Compound, System, Functional, Remark, Result
Ru(0001) + (2×2)-O_hcp at θ = 1/4, "reaction HfCl4 → HfCl3* + Cl* at a full inhibitor layer of aniline (bound by aniline → C6H6N* + ½ H2; 4.0 per nm²), surface cell area 1.76 nm²", r2SCAN+rVV10, "an inhibitor lifts off the surface, over an unknown barrier; includes a rearrangement of the surface; the inhibitors move aside, over an unknown barrier", Bader partial charge on the reacting Ru atom in the transition-state structure 0.31 e; Bader partial charge on the reacting O atom in the transition-state structure -1.15 e; Bader partial charge on the reacting Hf atom in the transition-state structure 2.51 e; Bader partial charge on the reacting Cl atom in the transition-state structure -0.61 e
"amorphous WO3 with 4.1 OH per nm² (a model of tungsten's native oxide), carrying the product of O-H* + Ru(dmbd)(CO)3 → O-Ru(CO)3(dmbd·H)*", "reaction Ru(CO)3(dmbd·H)* + H2 → RuH(CO)3* + dmbd·H2, surface cell area 1.46 nm²", r2SCAN+rVV10, one patch of a glass that a learned potential made, Bader partial charge on the reacting Ru atom in the transition-state structure 1.07 e; Bader partial charge on the reacting C atom in the transition-state structure -0.21 e
"TiN(111), with a full layer of O in the places of the next N, and H on one O in three, carrying the product of O-H* + Ru(dmbd)(CO)3 → O-Ru(CO)3(dmbd·H)*", "reaction Ru(CO)3(dmbd·H)* + H2 → Ru(CO)2(dmbd·H)(H2)* + CO, surface cell area 0.93 nm²", r2SCAN+rVV10, -, Bader partial charge on the reacting Ru atom in the transition-state structure 0.95 e; Bader partial charge on the reacting C atom in the transition-state structure 1.17 e
bare Cu(111), "reaction RuO4 → RuO3* + O* at a full inhibitor layer of butyl(dimethylamino)dimethylsilane (bound by SiMe2(nBu)(NMe2) → SiC8H20N* + ½ H2; 1.3 per nm²), less one molecule per cell,, 1.48 nm² cell", r2SCAN+rVV10, -, Bader partial charge on the reacting Ru atom in the transition-state structure 1.45 e; Bader partial charge on the reacting O atom in the transition-state structure -1.02 e